Calculations on Mg2VNi9 in P4/mmm with DFT (r2SCAN) yield a reflectance (λ = 450 nm) of 67 %, a reflectance (λ = 550 nm) of 69 %, a reflectance (λ = 633 nm) of 70 % and a reflectance (λ = 650 nm) of 71 %. Calculations on Fe4NiRh in C2/m with r²SCAN + SOC yield a magnetic anisotropy energy density of 0.35 MJ/m³, a MAE of 0.032 meV per magnetic atom, a μ₀H_a of 0.41 T, a κ (magnetic hardness) of 0.31, a theoretical (BH)_max of 570 kJ/m³ and a spin magnetisation of 2.15 T. Calculations on Bi2ZnCrO6 in P1 with r²SCAN+U yield an electron effective mass at 10° from [10−1] of 1.6 mₑ, an electron effective mass at 19° from [1−10] of 3.3 mₑ and an electron effective mass at 11° from [111] of 6.7 mₑ. Calculations on LaCuTe2 in P21/c with r²SCAN+rVV10 yield a La 5d orbital occupancy per atom of 2.0, a La 4f orbital occupancy per atom of 0.2, a centre of gravity of the occupied La 4f states with respect to the top of the valence band of -1.65 eV, a Cu 3d orbital occupancy per atom of 9.8, a centre of gravity of the occupied Cu 3d states with respect to the top of the valence band of -2.47 eV and a Te 5s orbital occupancy per atom of 1.7. With DFT (r2SCAN), we obtain for Ca8AgIn2 in C2/m an imaginary dielectric function ε_2 (interband only) at 3 eV of 4.6 and an imaginary dielectric function ε_2 (interband only) at 5 eV of 3.3. With DFT (r2SCAN), we obtain for Sc3Hf2TiN6 in C2/m a stiffness coefficient c46 of -1.3 GPa. With r²SCAN+rVV10, we obtain for CrPaTe4 in C2/m an electron effective mass along [010] of 7.1 mₑ and an electron effective mass along the c axis of 13 mₑ. Calculations on Sr5O4 in I4/m with r²SCAN shifted to the HSE06 gap yield an ordinary-ray index of refraction at a wavelength of 589 nm of 2.07 and a c-axis refractive index at 589 nm of 3.96. Calculations on FrLuF4 in C2/c with DFT (r2SCAN) yield a minimum Lu–F interatomic distance of 2.05 Å and a minimum Fr–F interatomic distance of 3.00 Å. Calculations on FrTa(PO4)2 in C2/m with DFT (r2SCAN) yield a ΔH_f of -2.67 eV atom⁻¹. Calculations on NiRh3Al4 in P4/mmm with DFT (r2SCAN) yield a shear modulus G of 99.4 GPa, a tensile modulus of 257 GPa, a Poisson ratio (ν) of 0.29, a crystal density of 7.67 g/cm^3, a bulk modulus under hydrostatic loading of 205 GPa and a universal elastic anisotropy index of 0.45. Calculations on C28H20Br2HgN8O2 in P-1 with r²SCAN+rVV10 yield a mean Bader atomic volume of mercury of 20.5 Å^3, a mean Bader atomic volume of carbon of 9.5 Å^3, a mean Bader atomic volume of oxygen of 17.8 Å^3, a mean Bader atomic volume of nitrogen of 14.9 Å^3, a mean Bader atomic volume of hydrogen of 5.9 Å^3 and a mean Bader atomic volume of bromine of 37.2 Å^3.